Calculations on a Si dangling bond (backed by two N and one O) near the interface of Si4O5N2 on Si(001) (1.9 Å into the amorphous Si4O5N2 from interface 1, total charge 0, reaction: Si• + H2S → Si-SH + H) with r2SCAN (remark: one path at one site in one model; not checked against measurements) yield an energy of the initial state with respect to the neutral dangling bond plus free H₂S of -0.15 eV, a saddle-point energy relative to the neutral dangling bond and H₂S at infinite separation of 0.45 eV and a final-state energy relative to the isolated neutral dangling bond and gas-phase H₂S of 0.41 eV.